HISS gives C1 Ge2 Si9 Sn2 in Cm, no. 8 an energy of mixing ΔE_mix (reference states: Ge4Si9C and Sn4Si9C, both in space group Cm) of 11.26 meV per atom.